DFT results

With SevenNet-0 (machine-learned potential), we obtain for L12 ZrRh3 a heat of formation of -0.7 eV atom⁻¹.
Calculations on BiAl3O6 [R3, no. 146] with PBE+D3(BJ) (remark: doubtful: it includes the strain energy of another functional's geometry) yield a heat of formation of -2.5 eV atom⁻¹.
Calculations on BiAlO3 [P4mm, no. 99] with PBEsol yield a heat of formation of -2.2 eV atom⁻¹.
With PBEsol, we obtain for Mn3InC [Pm-3m] (spins ferromagnetic) a heat of formation of 0.0 eV atom⁻¹.
With r2SCAN+rVV10, we obtain for GaB2N3 [C2/m, no. 12] a heat of formation of -0.8 eV atom⁻¹.
Calculations on Sn5C3Ge2 [P3m1, no. 156] with LDA (remark: doubtful: it includes the strain energy of another functional's geometry) yield a heat of formation of 0.7 eV atom⁻¹.
With PET-MAD-S 1.6 (machine-learned potential), we obtain for ZrGeSi4N8 [R3m] a heat of formation of -0.9 eV atom⁻¹.
With PBE, we obtain for B2 LiPd a heat of formation of -0.4 eV atom⁻¹.